DFT (LDA) predicts that NbWTe4 (space group P-6m2) (remark: doubtful: it includes the strain energy of another functional's geometry) has a formation energy from the elements of -0.24 eV per atom. DFT-PBE gives Ti4NbTaHf2O16 (space group Imm2) (remark: doubtful: it includes the strain energy of another functional's geometry) a formation energy from the elements of -3.07 eV per atom. PET-MAD-S 1.6 (machine-learned potential) predicts that triclinic RuP4 has a formation energy from the elements of -0.52 eV per atom. DFT (LDA) gives AlNiZr (space group P-62m) (remark: doubtful: it includes the strain energy of another functional's geometry) a formation energy from the elements of -0.69 eV per atom. MACE-MPA-0 (machine-learned potential) gives Sn4S5Te2Se (space group Cm) a formation energy from the elements of -0.29 eV per atom. r2SCAN+SOC gives WVN2 (space group Imm2) (remark: doubtful: it includes the strain energy of another functional's geometry) a formation energy from the elements of -0.85 eV per atom. DFT-PBEsol gives Pt2GeSi (space group Pmma) (remark: doubtful: it includes the strain energy of another functional's geometry) a formation energy from the elements of -0.53 eV per atom. SevenNet-l3i5 (machine-learned potential) gives GeSb2Te4 (space group R3m) (remark: doubtful: it includes the strain energy of another functional's geometry) a formation energy from the elements of -0.12 eV per atom. In the lab, GeSb2Te4 (phase not stated) shows a formation enthalpy of -0.136 eV/atom.